Simulation summary

crystal; case; method; result
gaseous NbFCl4⁻; doublet, anion of: tetrachlorofluoroniobium; ωB97X-D3(BJ); maximum Cl-Nb-F angle 123 °
gaseous NbF2Cl3⁻; doublet, anion of: trichlorodifluoroniobium; ωB97X-D3(BJ); "maximum Cl-Nb-F angle 114 °; θ(F–Nb–F) 133 °"
gaseous NbFCl4⁺; doublet, cation of: tetrachlorofluoroniobium; ωB97X-D3(BJ); maximum Cl-Nb-F angle 149 °
gaseous NbF2Cl3⁺; doublet, cation of: trichlorodifluoroniobium; ωB97X-D3(BJ); "maximum Cl-Nb-F angle 141 °; θ(F–Nb–F) 98 °"